Calculated properties

Within LAK, 4H-germanium is found to have a theoretical VBM–CBM gap of 0.2 eV.
InAgPdPt (space group Pmmm) was studied in optPBE-vdW, where its enthalpy of formation equals -0.3 eV atom⁻¹.